Simulation summary

ωB97X-D3(BJ) predicts that the formation of SiHBrClSiBr3 from SiBr4 and SiHCl via gas-phase insertion has a Hirshfeld charge on the less positive Si at the reaction site in the product of 0.18 e and a Hirshfeld charge on the more positive Si at the reaction site in the product of 0.22 e.